Compound; Symmetry; Case; Method; Remark; Result
alpha-quartz SiO2; P3221; C_{O}-C_{O} pair, charge +1, spin 1/2, about C1 symmetry, nucleus: O with 2 Si at 1.57 to 1.64 Å, 2.98 Å from the atom with the most spin; r2SCAN on HSE06 geometries; "this charge is never the stable one; in a test radical the isotropic part was over 25% off the all-electron value"; "¹⁷O hyperfine coupling (Axx + Ayy + Azz)/3 -7.14 MHz; ¹⁷O dipolar hyperfine coupling T (A∥ = a_iso + 2T) -6.55 MHz"
InGaZnO4 (amorphous, quench rate = 3 K/ps); -; O atom (bonded to 1 In, 1 Ga and 2 Zn at 1.91 to 2.13 Å), undefected host, quenched structure no. 1; r2SCAN meta-GGA; "such values missed their lab check; a learned potential made the glass"; "¹⁷O quadrupole coupling C_Q (eQV_zz/h) -2.90 MHz; quadrupole asymmetry parameter η 0.39"